Computed values

| compound | symmetry | functional | remark | result | measured |
|---|---|---|---|---|---|
| orthorhombic F1 O5 Ru3 | Cmmm | GGA-PBE | - | modulus of elasticity in shear 85 GPa; E-modulus 227 GPa | - |
| V3SiN | Cmcm | r²SCAN | - | average volume per atom 11.2 Å³/atom | - |
| orthorhombic C2 N2 Pt1 Zn1 | Cmcm | r²SCAN | - | total magnetic moment per atom 0.00 Bohr magnetons per atom | - |
| triclinic Cr2 Cu5 Fe3 S10 | P1 | r²SCAN | - | mass density 4.31 g/cm3; E_hull (compound itself excluded from the hull) 37 meV/atom; cohesion energy 4.10 eV per atom | - |
| tetragonal O1 S1 Th1 | P4/nmm | rev-vdW-DF2 | - | formation enthalpy -3.22 eV per atom | - |
| tetragonal Co2 F12 Rb5 | P4/m | r2SCAN+U | the magnetic order is undecided | maximum atomic magnetic moment μ_max 3.14 μ_B; spontaneous magnetization 0.17 T; lowest energy among non-FM spin configurations, referenced to FM 0.0 meV per magnetic atom | - |
| Sr2InSbO6 | P21/c | r²SCAN | - | mass density 6.30 g/cm3; E_hull (compound itself excluded from the hull) -57 meV/atom; cohesion energy 4.98 eV per atom | Sr2InSbO6 (cubic, Fm-3m): density = 6.34 g/cm³ |
| monoclinic Cd1 Cl1 O2 Tl1 | C2/m | r²SCAN | - | clamped-ion permittivity ε∞ computed with the r2SCAN functional 4.77 | - |